r2SCAN on HSE06 geometries predicts that As on N's site next to Zn on Ga's site in wurtzite GaN (space group P63mc) (charge 0, spin 1/2, about Cs symmetry, nucleus: Ga with 4 N at 1.93 to 1.95 Å, 5.0 Å from the atom with the most spin, mean of 2 alike) (remark: the isotropic part lacks core polarization; in a test radical the isotropic part was over 25% off the all-electron value) has an isotropic hf interaction constant a of ⁶⁹Ga of 11.1 MHz and an anisotropic part (A∥ − a$_{iso}$)/2 of the ⁶⁹Ga hyperfine interaction of 2.23 MHz.